First-principles data

Q: What does scalar-relativistic r²SCAN give for an isolated pair of neutral Be and Zr atoms (lowest electronic state found, positive if the Zr end is positive)?
A: The μ(R = 1.4 Å) is 3.83 D, the μ(R = 1.5 Å) is 3.51 D, the μ(R = 1.6 Å) is 3.40 D, the μ(R = 1.8 Å) is 4.04 D, the μ(R = 2 Å) is 3.26 D and the μ(R = 2.2 Å) is 2.17 D.

Task: estimate the ωB97M-V without VV10//ωB97X-D3(BJ) result for gaseous ZnCl(NSi2H6) (name: chloro(disilylamido)zinc).
Answer: permanent dipole moment (PDM) 0.97 D

Task: estimate the ωB97M-V without VV10//ωB97X-D3(BJ) result for gaseous MgCl(NCO) (name: chloro(isocyanato)magnesium).
Answer: permanent dipole moment (PDM) 1.38 D

Task: estimate the ωB97X-D3(BJ) result for gaseous BH2Br.
Answer: electric dipole magnitude 0.66 D

Task: estimate the ωB97M-V without VV10//ωB97X-D3(BJ) result for gaseous Mo(iPr)F5 (name: pentafluoro(isopropyl)molybdenum).
Answer: permanent dipole moment (PDM) 3.74 D

Q: What does PBE0-D3(BJ) give for gaseous Rh(Me-amd)(cod) (Me-amd: N,N'-dimethylacetamidinato, cod: 1,5-cyclooctadiene)?
A: The dipole moment of the molecule, μ is 1.77 D, the ε<sub>HOMO</sub> is -5.46 eV, the computed HOMO-LUMO separation is 5.01 eV, the ZPVE is 825.0 kJ/mol, the standard absolute molar entropy, 298 K is 537 J/(mol K) and the harmonic wavenumber of the strongest infrared band is 1575 1/cm.

Q: What does PBE0-D3(BJ) give for gaseous HfBr(NMe2)3?
A: The dipole moment of the molecule, μ is 3.23 D, the ε<sub>HOMO</sub> is -6.46 eV, the computed HOMO-LUMO separation is 6.08 eV, the ZPVE is 643.3 kJ/mol, the standard absolute molar entropy, 298 K is 568 J/(mol K) and the harmonic wavenumber of the strongest infrared band is 2977 1/cm.

Task: estimate the scalar-relativistic r²SCAN result for a single gas-phase pair of neutral Ga and Cs atoms (lowest-energy state found, μ > 0 for Cs(δ+) polarity).
Answer: μ(R = 1.3 Å) 5.35 D, μ(R = 1.4 Å) 5.68 D, μ(R = 1.5 Å) 5.94 D, μ(R = 1.6 Å) 6.14 D, μ(R = 1.8 Å) 6.37 D and μ(R = 2 Å) 6.50 D